hexagonal Ni2Mo3O8 in No. 186, oxygen-site silicon (next to 2 Mo and 2 Ni), 1 out of 16 | r2SCAN-L (remark: doubtful: the moment doesn't fit the electron count, so bands are partly filled on this k-mesh) | cell spin magnetic moment 7.795 Bohr magnetons | largest local magnetic moment (spin contribution) 1.609 Bohr magnetons
trigonal SrRuIrO6 in No. 149, neutral strontium self-interstitial, simulation box of 27 atoms | rev-vdW-DF2 | cell spin magnetic moment 4.945 Bohr magnetons | largest local magnetic moment (spin contribution) 1.117 Bohr magnetons
rhombohedral Li2AgInCl6 in No. 146, indium-site lead, 1 out of 4 | PBEsol (remark: doubtful) | cell spin magnetic moment 0.360 Bohr magnetons | largest local magnetic moment (spin contribution) 0.037 Bohr magnetons
zinc-blende AlP in F-43m, Ni substituting for Al, 1 in 27 | LDA (remark: doubtful: the moment doesn't fit the electron count, so bands are partly filled on this k-mesh) | cell spin magnetic moment 1.25 Bohr magnetons | largest local magnetic moment (spin contribution) 0.583 Bohr magnetons
V5O12 in P1, neutral Li interstitial, 34-atom cell | r2SCAN | cell spin magnetic moment 3 Bohr magnetons | largest local magnetic moment (spin contribution) 0.642 Bohr magnetons
orthorhombic YAlGeO5 in No. 55, germanium-site bismuth, 1 out of 4 | BEEF-vdW (remark: doubtful) | cell spin magnetic moment 0.499 Bohr magnetons | largest local magnetic moment (spin contribution) 0.095 Bohr magnetons
monoclinic SrP4 in No. 14, neutral missing phosphorus atom (4-fold site), simulation box of 30 atoms | PBEsol (remark: doubtful: the moment doesn't fit the electron count, so bands are partly filled on this k-mesh) | cell spin magnetic moment 0.555 Bohr magnetons | largest local magnetic moment (spin contribution) 0.098 Bohr magnetons
monoclinic NbFeSe2 in No. 14, iron-site manganese, 1 out of 8 | HSE06+D3(BJ) | cell spin magnetic moment 15.35 Bohr magnetons | largest local magnetic moment (spin contribution) 3.669 Bohr magnetons